r2SCAN molecular dynamics predicts that the recoil ejection of HfF from the surface of reconstructed F-terminated amorphous HfO2 (17.19 eV recoil of HfF as a whole along the outward surface normal, with 2 Hf-O and 3 Hf-F bonds to the surface and Hf 1.90 Å below the highest atom, 1.19 nm² cell, 0 K, single trajectory) (remark: a learned potential made the glass) has an ejection angle from the surface normal as the HfF3O clears the surface of 16 deg, a lateral kinetic energy of HfF3O as it clears the surface of 0.14 eV, a rovibrational kinetic energy of HfF3O as it clears the surface of 1.81 eV, a kinetic energy E_k of the slab as the HfF3O comes free of the surface of 1.64 eV and a largest substrate-atom displacement u_max at the instant the emitted HfF3O gets clear of 1.35 angstrom.
r2SCAN molecular dynamics predicts that the recoil ejection of CuN from the surface of pristine Cu(111) after an uptake of 6.1 N atoms nm⁻² (kick along the outward normal to the group CuN as a whole with ligands that it shared with its neighbours, which has 5 Cu-Cu, 1 Cu-N and 3 N-Cu bonds to the surface and whose Cu is outermost, 0.66 nm² cell at 0 K, one trajectory after a recoil of 8.445 eV) has an exit angle relative to the surface normal as the copper breaks free of 45 deg, a lateral translational energy of Cu upon detachment from the surface of 0.39 eV, a total kinetic energy of the slab atoms at the moment the Cu comes clear of 1.57 eV and a largest displacement of any substrate atom when the copper atom breaks free of the surface of 0.82 angstrom.